Within LDA, Au (Fm-3m) is found to have a density of states within about 0.2 eV of the Fermi energy of 0.297 states/eV per atom and an average Fermi velocity of 13.03 10⁵ m/s. BaPt5 (P6/mmm) (+1.5% biaxial strain in the (0001) plane) was studied in GGA-PBE, where its density of states within about 0.2 eV of the Fermi energy equals 0.680 states/eV per atom, its elastic strain energy equals 4.949 meV/atom and its average in-plane stress (σ_xx + σ_yy)/2 (tensile > 0) equals 2.734 GPa. Zr2W2C3 (R3m) (+1% biaxial strain in the (0001) plane, other dimensions held) was studied in LDA, where its density of states within about 0.2 eV of the Fermi energy equals 0.465 states/eV per atom. Within WC, Ni3Sb (P63/mmc) (+1% biaxial strain in the (0001) plane) is found to have a density of states within about 0.2 eV of the Fermi energy of 0.816 states/eV per atom.